DFT results

Formula  Symmetry  System  Functional  Remark  Result
PdAl3Bi3  I4mm  -  OFR2  doubtful  DOS near EF (about ±0.2 eV) 0.529 states/eV per atom
Cu2ZnPbS4  I-42m  -  DFT-r2SCAN  -  DOS near EF (about ±0.2 eV) 0.256 states/eV per atom
HfTiMo2N2  Pm  +4.5% shear, axes [001] and [010]  LAK  -  DOS near EF (about ±0.2 eV) 0.422 states/eV per atom
Ni3GeTe4  I-42m  -  r2SCAN+rVV10  -  DOS near EF (about ±0.2 eV) 0.664 states/eV per atom
Ba2IrAl  R3m  -  rev-vdW-DF2  -  DOS near EF (about ±0.2 eV) 0.927 states/eV per atom; Fermi-surface average of vF 2.470 10⁵ m/s
Hf3IrPdIn3  P-6  biaxial ε∥ = +2%, (11-20) plane  DFT-r2SCAN  -  DOS near EF (about ±0.2 eV) 0.356 states/eV per atom; mean biaxial stress (tension positive) 3.563 GPa
Ca2IrZnC  P4/mmm  under 15 GPa  DFT (LDA)  -  DOS near EF (about ±0.2 eV) 0.436 states/eV per atom
PtFe4Ni3  C2  uniaxial [100] strain of +4.5%, laterally clamped  DFT-r2SCAN  -  DOS near EF (about ±0.2 eV) 0.764 states/eV per atom; spin polarization around the Fermi energy -65.00 %; largest local magnetic moment (spin contribution) 3.066 μ_B
SrAu4Sb4  I4/m  -  DFT-HSE06  -  DOS near EF (about ±0.2 eV) 0.191 states/eV per atom
MnNi6Ga  P-6m2  -  r2SCAN+SOC  -  DOS near EF (about ±0.2 eV) 0.765 states/eV per atom; largest local magnetic moment (spin contribution) 3.680 μ_B; largest magnitude of the atomic orbital moment μL 0.028 μ_B
V2Hf2C3  R3m  -  DFT-PBEsol  -  DOS near EF (about ±0.2 eV) 0.534 states/eV per atom
Ni3Sb2  Ibam  -  DFT-r2SCAN  -  DOS near EF (about ±0.2 eV) 0.468 states/eV per atom